[PBEsol+DMFT] monoclinic Cd5NiO6 (No. 12): calculated band gap = 1.7 eV
[PBEsol] rhombohedral KLaO2 (No. 166), at 7.5 GPa: calculated band gap = 3.5 eV